First-principles data

## Sn on Zn's site with added H near the interface of amorphous Al2O3 on ZnO(11-20), 2.3 Å into the ZnO from interface 1
HISS results
remark: one site in one model; one charge is only metastable; the same calculation in HSE06 missed its lab check
(+3/+2) charge transition level above the VBM of ZnO: 3.56 eV